| Formula | Symmetry | Case | Method | Remark | Result | experiment |
|---|---|---|---|---|---|---|
| cubic dimagnesium silicide | Fm-3m | silver replacing magnesium (AgMg), 1 in 32 | r²SCAN+rVV10 | doubtful | substitutional energy 0.88 eV | - |
| hexagonal hafnium(III) nitride | P63/mmc | (10-10) slab, 8.2 Å film | PBEsol | - | calculated band gap 0.00 eV | bulk HfN (Fm-3m): band gap = 0 eV (a metal, no gap) |
| Bi4S3Te3 | P1 | neutral Te vacancy (next to 6 Bi), 30-atom cell, from the pure elements | PBE+D3(BJ) | - | defect formation enthalpy ΔHf 1.56 eV | - |
| rhombohedral PbSnSTe | R3m | (11-20) slab, 4.4 Å film | HSE06@PBE | - | electron affinity (EA) 3.31 eV | - |
| Sn2GeSi | P3m1 | P substituting for Si (next to 1 Ge and 3 Sn), 1 in 8 | r2SCAN | - | a-axis length 4.291 Å; cell parameter along the c axis 14.06 Å; mean distance between the dopant and its 4 nearest neighbours 2.586 Å; ΔV_atom/V_atom 0.029 % | - |
| Se3S | Im-3m | - | rev-vdW-DF2 | - | V/N 21.5 Å³ per atom | - |
| tetragonal TaZrCN | P4/mmm | oxygen replacing nitrogen (ON), 1 in 8 | PBEsol | - | a-axis length 3.171 Å; cell parameter along the c axis 4.541 Å; mean distance between the dopant and its 6 nearest neighbours 2.338 Å; ΔV_atom/V_atom 0.250 % | - |
| Ti2NCl | P-3m1 | (10-10) surface, 5.3 Å film | PBEsol | - | calculated band gap 0.00 eV | - |